{"formula": "Y6BSe3S2", "sg": "C2/m", "xc": "DFT-r2SCAN", "density of states at the Fermi level [per eV per atom]": 0.35}
{"formula": "MgPt2Zn2", "sg": "P4/mbm", "xc": "DFT-r2SCAN", "density of states at the Fermi level [per eV per atom]": 0.22}